Computed values

Ti3VO6 (space group R3) (+1.5% uniaxial strain along [11-20]) was studied in MACE-MPA-0 (machine-learned potential), where its total energy per atom referenced to zero strain equals 1.063 meV/atom and its uniaxial stress (+ tensile, − compressive) equals 2.165 GPa.

MgSO (space group R3m) (+0.8% biaxial strain in the (0001) plane) was studied in GGA-PBEsol, where its total energy per atom referenced to zero strain equals 0.731 meV/atom and its ⟨σ∥⟩ (tension positive) equals 1.173 GPa.

Within PET-OMat-S (machine-learned potential), Ba2TiSnO6 (space group Pmm2) (+0.5% uniaxial strain along [001]) is found to have a total energy per atom referenced to zero strain of 0.148 meV/atom and a uniaxial stress (+ tensile, − compressive) of 0.669 GPa.

Within PET-OMat-S (machine-learned potential), the gold mercury lead phosphide AuHgPbP₂ (space group No. 8) (-1.2% uniaxial strain along [001]) is found to have a total energy per atom referenced to zero strain of 0.298 meV/atom and a uniaxial stress (+ tensile, − compressive) of -0.352 GPa.

Within PET-MAD-S 1.6+D3(BJ) (machine-learned potential), Ga₅InP₅As (space group No. 156) (+2% uniaxial strain along [0001]) is found to have a total energy per atom referenced to zero strain of 3.729 meV/atom and a uniaxial stress (+ tensile, − compressive) of 2.813 GPa.

lithium metaarsenate (space group No. 167) (+1.5% biaxial strain in the (0001) plane) was studied in SevenNet-0 (machine-learned potential), where its total energy per atom referenced to zero strain equals 2.381 meV/atom and its ⟨σ∥⟩ (tension positive) equals 2.066 GPa.

Within MACE-MPA-0 (machine-learned potential), Ga5AlN6 (space group R3) (+1.6% uniaxial strain along [0001]) is found to have a total energy per atom referenced to zero strain of 3.089 meV/atom and a uniaxial stress (+ tensile, − compressive) of 5.377 GPa.

ZrSiC₂ (space group No. 186) (+2.4% biaxial strain in the (0001) plane, other dimensions held) was studied in PET-OMAD-S+D3(BJ) (machine-learned potential), where its total energy per atom referenced to zero strain equals 17.03 meV/atom and its ⟨σ∥⟩ (tension positive) equals 8.248 GPa.

ZnCu₂GeTe₄ (space group No. 121) (+0.8% biaxial strain in the (001) plane) was studied in PET-OMat-S (machine-learned potential), where its total energy per atom referenced to zero strain equals 0.687 meV/atom and its ⟨σ∥⟩ (tension positive) equals 0.479 GPa.

A two-dimensional crystal of titanium diselenide (-3% biaxial strain in its plane) was studied in PET-MAD-S 1.6 (machine-learned potential), where its total energy per atom referenced to zero strain equals 17.09 meV/atom and its mean in-plane 2D stress (positive = tensile) equals -2.580 N/m.

Within GGA-PBEsol, the lanthanum lead tin oxide La₂PbSnO₆ (space group No. 148) (+2% biaxial strain in the (0001) plane, other dimensions held) is found to have a total energy per atom referenced to zero strain of 10.73 meV/atom and a ⟨σ∥⟩ (tension positive) of 5.495 GPa.

cubic double perovskite BiNaCs₂I₆ (+0.75% biaxial strain in the (111) plane) was studied in r²SCAN, where its total energy per atom referenced to zero strain equals 0.310 meV/atom and its ⟨σ∥⟩ (tension positive) equals 0.157 GPa.

Zn₃Mg₂S₄Se (space group No. 160) (+1.5% biaxial strain in the (0001) plane) was studied in PET-MAD-S 1.6 (machine-learned potential), where its total energy per atom referenced to zero strain equals 3.627 meV/atom and its ⟨σ∥⟩ (tension positive) equals 1.770 GPa.

the barium zirconium titanium oxide Ba₃ZrTi₂O₉ (space group No. 65) (+1.6% uniaxial strain along [100], other dimensions held) was studied in rigid-ion Morse (force field), where its total energy per atom referenced to zero strain equals 3.194 meV/atom and its uniaxial stress (+ tensile, − compressive) equals 4.666 GPa.

Within CHGNet 0.3.0 (machine-learned potential), Sn₃Si₄Ge₇ (space group No. 160) (+1.5% biaxial strain in the (0001) plane) (remark: doubtful: it relaxed to a cell whose proportions differ from the given one's by over 8%) is found to have a total energy per atom referenced to zero strain of 1.789 meV/atom and a ⟨σ∥⟩ (tension positive) of 0.730 GPa.

WNbCN (space group No. 51) (-1.5% biaxial strain in the (001) plane) was studied in r²SCAN (remark: doubtful), where its total energy per atom referenced to zero strain equals 11.28 meV/atom.